r2SCAN+rVV10 predicts that pseudomorphic Pt on Pd(100) (1 monolayer) (remark: the program warned about an electronic state; the slab's magnetism may be an artefact) has a work function of 5.82 eV, a shortest distance from the first layer to substrate Pd of 2.74 Å, a Bader charge per atom of the first layer of -0.11 e, a magnitude of the top layer's Hirshfeld spin moment per atom of 0.43 μB and a top layer's d-band centre relative to the Fermi level of -2.12 eV.
r2SCAN+rVV10 gives a freestanding (110)-oriented film of rocksalt ZnO (Fm-3m, 5 cation layers thick) (no adsorbates) (remark: not checked against measurements; unsure, as the film's gap is nearly or fully closed in r2SCAN+rVV10) a surface energy (mean of both faces) of 2.1 J/m2, an energy relative to the bulk wurtzite (P63mc) phase of 805.5 meV per cation and a magnitude of the difference between its faces' vacuum levels of 0.00 eV.
rev-vdW-DF2//r2SCAN+rVV10 gives the reaction O(surface) + F2(g) → 2 F(surface) + 1/2 O2(g) on rearranged configuration of F-bearing a-SiO$_{2}$ after F-for-O substitution (4.1 O nm⁻², 2 F per O) (1.45 nm² supercell) (remark: not checked against measurements; a rebuilt layer, which a real surface needn't reach; one patch of a glass that a learned potential made) a mean reaction energy (from zero up to this coverage) of -3.89 eV.
harmonic transition-state theory on r2SCAN+rVV10//rev-vdW-DF2 predicts that the reaction Ni(iPr-amd)2* → Ni(CH3CH(CH2)NC(CH3)NCH(CH3)CH3)(iPr-amd)* + H* on Al/Ni-terminated NiAl(110) precovered with 8.5 H per nm² (1.64 nm² cell, iPr-amd: N,N'-diisopropylacetamidinate) (remark: the same calculation in rev-vdW-DF2 missed its lab check on clean surfaces' barriers; any barrier to entering the layer is left out; may be too fast, as any rise to the separated fragments isn't counted) has a log10 of the reaction probability per collision from the gas (300 °C, if the layer doesn't block it) of -8.6.